Relaxed structures from a DFT study of the In vacancy at the P core of the Lomer edge dislocation in InP (F-43m)

They can include metastable forms and reference structures, such as a clean host or a free molecule. Learned potentials proposed many of the starting structures, and made any amorphous part.

The defect in the dipole's cell (In279P280, charge +3), relaxed in r2SCAN:
559
Lattice="20.6708 -20.9767 -2.0937 20.6722 20.9767 2.0832 0 0 16.707" pbc="T T T"
In 13.03 -12.573 -0.06
P 15.138 -11.209 -0.055
In 20.634 -18.75 -0.004
P 22.81 -17.255 -0.005
P 18.627 -17.212 -0.002
In 21.241 -12.777 -0.008
In 25.386 -12.799 -0.006
In 17.188 -12.66 -0.009
P 23.328 -11.265 -0.005
P 27.544 -11.341 0
P 19.254 -11.208 -0.013
P 11.022 -11.093 -0.038
In 8.942 -6.934 -0.013
In 13.102 -6.933 -0.014
In 17.186 -6.855 -0.013
In 21.205 -6.743 -0.005
In 25.362 -6.726 0.002
In 29.586 -6.638 0.009
In 33.802 -6.638 0.008
P 11.022 -5.562 0.006
P 6.934 -5.44 -0.002
P 15.11 -5.439 -0.004
P 19.115 -5.242 -0.007
P 23.236 -5.221 -0.001
P 27.419 -5.16 0.01
P 35.968 -5.16 0.008
P 31.694 -5.042 0.015
In 9.656 -1.16 0.049
In 12.389 -1.161 0.049
In 1.553 -0.76 0.003
In 5.7 -0.834 0.006
In 16.344 -0.834 0.003
In 20.491 -0.76 -0.001
In 24.698 -0.722 0.007
In 38.69 -0.722 0.003
In 28.996 -0.552 0.052
In 34.393 -0.551 0.051
P 30.577 1.55 0.182
P 32.811 1.55 0.182
In 15.179 -9.773 2.032
In 29.687 8.404 2.024
P 27.578 9.768 2.03
P 20.222 -20.204 2.086
In 18.991 -15.755 2.083
In 23.111 -15.778 2.081
P 21.092 -14.251 2.081
P 25.268 -14.306 2.084
P 17.117 -14.079 2.087
In 19.285 -9.761 2.076
In 23.36 -9.759 2.083
In 27.546 -9.786 2.088
In 11.022 -9.701 2.058
P 8.921 -8.343 2.063
P 13.123 -8.343 2.062
P 17.224 -8.305 2.056
P 21.301 -8.225 2.08
P 25.445 -8.249 2.088
P 29.62 -8.195 2.095
In 11.022 -4.125 2.079
In 7.051 -4.006 2.078
In 14.994 -4.005 2.077
In 18.906 -3.771 2.079
In 23.024 -3.734 2.086
In 27.273 -3.643 2.093
In 36.115 -3.644 2.092
In 31.694 -3.491 2.104
P 9.072 -2.579 2.077
P 12.972 -2.58 2.078
P 5.245 -2.274 2.084
P 16.799 -2.274 2.081
P 20.883 -2.221 2.082
P 25.052 -2.196 2.089
P 38.336 -2.196 2.086
P 29.373 -2.084 2.1
P 34.015 -2.084 2.099
In 8.495 2.039 2.095
In 13.55 2.039 2.094
In 4.177 2.2 2.088
In 17.868 2.199 2.084
In 22.082 2.227 2.084
In 26.241 2.273 2.091
In 37.148 2.274 2.088
P 11.022 3.224 2.087
P 6.439 3.622 2.087
P 15.606 3.622 2.085
P 19.906 3.722 2.084
P 24.089 3.764 2.086
P 27.971 4.116 2.097
P 35.418 4.116 2.096
In 8.94 8.028 2.093
In 13.105 8.028 2.092
In 17.33 8.178 2.085
In 21.476 8.199 2.08
In 25.528 8.316 2.077
P 11.023 9.617 2.096
P 15.172 9.636 2.092
P 19.388 9.71 2.085
P 23.463 9.768 2.074
In 25.53 14.122 2.073
In 21.511 14.234 2.083
In 17.355 14.25 2.093
P 23.601 15.734 2.081
P 19.481 15.755 2.089
In 30.195 3.015 2.315
In 33.193 3.015 2.316
In 31.694 5.365 3.912
In 13.061 -12.574 4.063
P 15.164 -11.194 4.108
P 11.022 -11.132 4.122
In 8.946 -6.927 4.145
In 13.098 -6.927 4.144
In 17.176 -6.86 4.139
P 11.022 -5.551 4.149
P 29.73 6.944 4.061
P 33.658 6.944 4.06
In 27.537 11.204 4.118
P 25.493 12.672 4.142
In 20.706 -18.762 4.174
P 22.857 -17.252 4.172
P 18.729 -17.212 4.176
In 21.257 -12.772 4.169
In 25.395 -12.795 4.173
In 17.208 -12.653 4.175
P 23.341 -11.259 4.173
P 27.55 -11.336 4.177
P 19.273 -11.201 4.168
In 21.204 -6.743 4.167
In 25.361 -6.726 4.176
In 29.584 -6.639 4.184
In 33.804 -6.639 4.183
P 6.935 -5.439 4.153
P 15.109 -5.439 4.152
P 19.111 -5.25 4.157
P 23.235 -5.222 4.172
P 27.418 -5.159 4.182
P 35.97 -5.16 4.18
P 31.694 -5.045 4.189
In 9.652 -1.212 4.16
In 12.392 -1.211 4.16
In 1.56 -0.763 4.173
In 5.712 -0.83 4.167
In 16.331 -0.83 4.164
In 20.485 -0.763 4.168
In 24.694 -0.723 4.173
In 38.694 -0.723 4.169
In 28.959 -0.644 4.196
In 34.429 -0.644 4.195
P 7.934 0.623 4.17
P 14.11 0.623 4.168
P 3.743 0.747 4.174
P 18.301 0.747 4.17
P 22.493 0.772 4.174
P 26.716 0.836 4.186
P 36.672 0.836 4.183
In 11.023 4.83 4.173
In 6.648 5.122 4.174
In 15.397 5.122 4.171
In 19.605 5.198 4.17
In 23.726 5.221 4.171
In 27.683 5.516 4.185
In 35.706 5.516 4.184
P 8.916 6.457 4.178
P 13.129 6.456 4.177
P 17.448 6.67 4.174
P 21.625 6.725 4.17
P 25.599 6.897 4.173
In 11.023 11.184 4.184
In 15.171 11.19 4.18
In 19.357 11.217 4.173
In 23.431 11.216 4.163
P 17.271 12.727 4.179
P 13.097 12.782 4.187
P 21.415 12.752 4.168
In 19.693 17.243 4.175
In 23.81 17.205 4.166
P 21.834 18.755 4.17
P 30.586 1.362 4.283
P 32.802 1.362 4.284
In 29.656 8.402 6.147
In 15.198 -9.752 6.187
In 11.022 -9.721 6.209
P 8.923 -8.353 6.216
P 13.121 -8.353 6.215
P 17.242 -8.29 6.224
In 11.022 -4.136 6.231
In 7.048 -4.012 6.233
In 14.996 -4.012 6.232
In 18.901 -3.783 6.247
P 9.072 -2.589 6.238
P 12.971 -2.589 6.237
P 5.246 -2.278 6.248
P 16.798 -2.277 6.245
In 8.505 2.037 6.245
In 13.539 2.037 6.243
P 27.552 9.782 6.193
In 25.54 14.116 6.225
P 23.605 15.726 6.244
P 20.235 -20.21 6.261
In 23.127 -15.773 6.257
In 19.014 -15.744 6.259
P 25.284 -14.304 6.263
P 21.113 -14.242 6.261
P 17.123 -14.087 6.259
In 19.298 -9.754 6.254
In 23.367 -9.753 6.261
In 27.55 -9.783 6.267
P 21.311 -8.218 6.258
P 25.451 -8.243 6.268
P 29.621 -8.19 6.274
In 23.021 -3.735 6.26
In 27.264 -3.656 6.277
In 36.124 -3.656 6.276
In 31.694 -3.502 6.283
P 20.875 -2.228 6.254
P 25.048 -2.198 6.262
P 38.339 -2.198 6.258
P 29.365 -2.106 6.287
P 34.023 -2.106 6.286
In 4.209 2.195 6.259
In 17.836 2.195 6.255
In 22.01 2.214 6.262
In 26.102 2.25 6.274
In 37.286 2.251 6.271
P 11.022 3.225 6.259
P 6.458 3.624 6.262
P 15.587 3.624 6.26
P 19.859 3.725 6.261
P 23.987 3.764 6.264
P 27.817 4.062 6.264
P 35.571 4.062 6.262
P 31.694 4.437 6.253
In 8.943 8.03 6.265
In 13.102 8.03 6.264
In 17.322 8.181 6.263
In 21.46 8.204 6.257
In 25.508 8.324 6.26
P 11.023 9.621 6.272
P 15.167 9.64 6.269
P 19.376 9.717 6.263
P 23.444 9.775 6.254
In 17.356 14.25 6.267
In 21.513 14.233 6.256
P 19.482 15.755 6.261
In 29.916 2.73 6.37
In 33.472 2.731 6.371
In 20.712 -18.763 8.346
P 22.864 -17.25 8.346
P 18.737 -17.21 8.347
In 21.269 -12.766 8.348
In 17.219 -12.65 8.339
In 13.138 -12.444 8.279
P 19.285 -11.197 8.345
P 11.022 -11.104 8.308
P 15.238 -11.107 8.311
In 8.935 -6.951 8.302
In 13.108 -6.951 8.301
In 17.179 -6.876 8.324
In 21.205 -6.743 8.348
P 11.022 -5.583 8.297
P 6.934 -5.448 8.312
P 15.11 -5.449 8.311
P 19.107 -5.254 8.336
In 9.657 -1.166 8.265
In 12.388 -1.167 8.265
In 1.566 -0.773 8.346
In 5.705 -0.841 8.33
In 16.339 -0.841 8.327
In 20.478 -0.773 8.342
P 7.92 0.631 8.334
P 14.125 0.631 8.333
P 3.749 0.745 8.347
P 18.295 0.745 8.343
P 22.48 0.766 8.349
In 11.023 4.84 8.335
In 15.385 5.119 8.348
In 19.589 5.203 8.347
In 23.702 5.232 8.347
In 27.685 5.495 8.343
In 35.704 5.496 8.341
In 31.694 5.804 8.343
P 21.603 6.734 8.349
P 25.593 6.889 8.345
P 29.592 7.108 8.299
P 33.796 7.108 8.298
In 23.419 11.222 8.341
In 27.518 11.224 8.272
P 25.474 12.687 8.309
P 21.405 12.759 8.346
In 19.696 17.241 8.349
In 23.815 17.193 8.334
P 21.841 18.749 8.341
In 25.401 -12.792 8.351
P 23.351 -11.253 8.352
P 27.555 -11.333 8.356
In 25.361 -6.726 8.361
In 29.584 -6.637 8.367
In 33.804 -6.637 8.366
P 23.234 -5.22 8.351
P 27.417 -5.157 8.373
P 35.971 -5.158 8.372
P 31.694 -5.042 8.376
In 24.684 -0.736 8.354
In 28.961 -0.654 8.383
In 34.427 -0.654 8.382
In 38.704 -0.736 8.35
P 26.698 0.828 8.36
P 36.69 0.829 8.357
In 6.66 5.12 8.35
P 8.92 6.462 8.354
P 13.125 6.462 8.354
P 17.432 6.672 8.354
In 11.023 11.188 8.361
In 15.167 11.193 8.358
In 19.35 11.223 8.351
P 17.265 12.733 8.359
P 13.095 12.787 8.367
P 30.578 1.363 8.455
P 32.81 1.363 8.455
P 9.114 -2.644 10.317
P 12.93 -2.645 10.318
P 20.227 -20.202 10.438
In 23.127 -15.775 10.435
In 19.011 -15.743 10.431
P 25.282 -14.306 10.438
P 21.111 -14.245 10.435
P 17.127 -14.077 10.43
In 19.293 -9.758 10.437
In 23.365 -9.754 10.444
In 27.549 -9.783 10.448
In 11.022 -9.678 10.377
In 15.205 -9.744 10.426
P 8.911 -8.336 10.403
P 13.133 -8.335 10.401
P 17.245 -8.279 10.433
P 21.307 -8.22 10.439
In 11.022 -4.251 10.414
In 7.024 -4.048 10.401
In 15.02 -4.049 10.4
In 18.902 -3.788 10.425
In 23.02 -3.739 10.441
P 5.257 -2.28 10.425
P 16.788 -2.28 10.422
P 20.872 -2.229 10.432
P 25.044 -2.199 10.447
P 38.343 -2.199 10.444
In 8.531 2.038 10.395
In 13.514 2.038 10.394
In 4.218 2.2 10.424
In 17.827 2.2 10.42
In 22.004 2.214 10.434
In 26.093 2.25 10.44
In 37.296 2.251 10.436
P 11.022 3.236 10.43
P 6.475 3.617 10.442
P 15.57 3.617 10.44
P 19.852 3.726 10.435
P 23.979 3.766 10.434
P 27.801 4.071 10.437
P 35.587 4.071 10.436
In 8.947 8.033 10.444
In 13.099 8.033 10.443
In 17.315 8.184 10.441
In 21.448 8.211 10.437
In 25.497 8.327 10.424
In 29.578 8.532 10.363
P 15.162 9.643 10.448
P 19.366 9.723 10.442
P 23.432 9.78 10.432
P 27.479 9.87 10.396
In 25.537 14.101 10.41
In 21.512 14.233 10.436
P 23.61 15.722 10.423
P 19.482 15.757 10.44
P 25.45 -8.243 10.452
P 29.621 -8.19 10.456
In 27.269 -3.646 10.467
In 36.12 -3.646 10.466
In 31.694 -3.493 10.47
P 29.369 -2.086 10.491
P 34.019 -2.087 10.489
In 29.909 2.769 10.518
In 33.479 2.769 10.518
P 31.694 4.472 10.463
P 11.023 9.626 10.45
In 17.356 14.251 10.452
In 20.696 -18.757 12.527
P 18.716 -17.205 12.521
P 22.85 -17.249 12.524
In 21.248 -12.776 12.529
In 25.389 -12.797 12.53
In 17.195 -12.658 12.523
In 13.067 -12.474 12.472
P 23.333 -11.264 12.53
P 27.547 -11.34 12.533
P 15.185 -11.151 12.53
P 19.262 -11.207 12.526
P 11.022 -11.052 12.482
In 8.921 -6.959 12.502
In 13.123 -6.959 12.501
In 17.185 -6.851 12.517
In 21.206 -6.743 12.527
In 25.365 -6.72 12.542
In 29.586 -6.634 12.546
In 33.802 -6.634 12.545
P 11.022 -5.607 12.506
P 6.941 -5.429 12.512
P 15.104 -5.429 12.511
P 19.115 -5.24 12.523
P 23.235 -5.219 12.532
In 9.084 -1.526 12.507
In 12.96 -1.525 12.507
In 1.548 -0.775 12.528
In 5.632 -0.836 12.52
In 16.413 -0.836 12.518
In 20.497 -0.775 12.524
In 24.691 -0.729 12.534
In 38.697 -0.729 12.531
P 7.942 0.659 12.521
P 14.103 0.659 12.519
P 3.721 0.774 12.526
P 18.323 0.774 12.522
P 22.489 0.775 12.526
P 26.7 0.843 12.534
P 36.688 0.844 12.531
In 11.022 4.838 12.528
In 6.661 5.123 12.528
In 15.384 5.122 12.526
In 19.59 5.201 12.524
In 23.705 5.233 12.519
In 27.681 5.513 12.507
In 35.707 5.514 12.506
In 31.694 5.895 12.502
P 8.921 6.461 12.532
P 13.123 6.461 12.531
P 17.433 6.67 12.528
P 21.605 6.732 12.524
P 25.589 6.899 12.516
P 29.57 7.147 12.46
P 33.818 7.148 12.459
In 11.023 11.188 12.542
In 15.168 11.193 12.54
In 19.352 11.222 12.534
In 23.424 11.219 12.524
In 27.511 11.233 12.511
P 17.267 12.733 12.543
P 25.471 12.698 12.518
P 13.096 12.787 12.548
P 21.409 12.757 12.528
In 19.697 17.238 12.53
In 23.814 17.188 12.512
P 21.845 18.748 12.52
P 35.966 -5.15 12.557
P 27.422 -5.15 12.559
P 31.694 -5.036 12.56
In 28.98 -0.6 12.575
In 34.409 -0.6 12.574
P 30.577 1.463 12.659
P 32.812 1.463 12.659
P 20.217 -20.202 14.613
In 23.08 -15.775 14.618
In 18.922 -15.745 14.618
P 21.046 -14.256 14.614
P 25.253 -14.313 14.614
P 17.009 -14.087 14.612
In 19.29 -9.757 14.61
In 23.361 -9.758 14.617
In 27.547 -9.787 14.622
In 11.022 -9.683 14.59
In 15.201 -9.736 14.609
P 8.917 -8.331 14.603
P 13.127 -8.331 14.602
P 17.242 -8.279 14.606
P 21.305 -8.222 14.614
P 25.447 -8.249 14.623
P 29.62 -8.195 14.628
In 11.022 -4.24 14.592
In 7.024 -4.04 14.618
In 15.02 -4.04 14.617
In 18.908 -3.777 14.613
In 23.026 -3.734 14.621
In 27.283 -3.624 14.646
In 36.105 -3.624 14.644
In 31.694 -3.475 14.647
P 5.253 -2.275 14.617
P 16.791 -2.274 14.615
P 20.88 -2.221 14.618
P 25.051 -2.192 14.626
P 38.337 -2.192 14.623
In 8.527 2.04 14.649
In 13.517 2.039 14.647
In 4.208 2.203 14.628
In 17.837 2.203 14.624
In 22.02 2.22 14.615
In 26.111 2.261 14.615
In 37.277 2.261 14.612
P 11.022 3.237 14.623
P 6.468 3.617 14.611
P 15.577 3.617 14.609
P 19.866 3.727 14.613
P 24 3.771 14.609
P 27.811 4.098 14.607
P 35.577 4.099 14.606
In 8.943 8.03 14.625
In 13.103 8.029 14.624
In 17.327 8.179 14.621
In 21.469 8.2 14.617
In 25.522 8.318 14.608
In 29.649 8.502 14.556
P 11.023 9.62 14.628
P 15.169 9.637 14.625
P 19.383 9.712 14.62
P 23.455 9.769 14.613
P 27.531 9.826 14.615
In 25.532 14.126 14.603
In 21.511 14.234 14.616
In 17.352 14.256 14.633
P 23.601 15.736 14.61
P 19.482 15.757 14.622
P 9.113 -2.636 14.7
P 12.931 -2.636 14.7
P 29.383 -2.048 14.673
P 34.005 -2.048 14.672
P 31.694 4.662 14.726
In 29.934 2.843 14.752
In 33.455 2.842 14.752
P 29.904 6.983 16.597
P 33.484 6.983 16.596
P 7.916 0.635 16.709
P 14.129 0.634 16.707
P 3.739 0.749 16.704
P 18.305 0.749 16.7
P 22.499 0.775 16.701
P 26.713 0.848 16.704
P 36.676 0.849 16.701
In 11.023 4.839 16.721
In 6.641 5.118 16.707
In 15.404 5.117 16.705
In 19.636 5.201 16.707
In 23.795 5.231 16.705
In 27.818 5.511 16.697
In 35.571 5.511 16.696
P 31.694 5.67 16.666
P 8.911 6.457 16.711
P 13.134 6.456 16.71
P 17.463 6.663 16.704
P 21.67 6.72 16.703
P 25.707 6.889 16.698
In 11.023 11.184 16.718
In 15.17 11.19 16.714
In 19.356 11.218 16.707
In 23.427 11.22 16.697
In 27.516 11.24 16.694
P 17.27 12.727 16.714
P 25.474 12.698 16.692
P 13.096 12.782 16.721
P 21.412 12.755 16.703
In 19.691 17.243 16.71
In 23.808 17.199 16.701
P 21.837 18.756 16.706
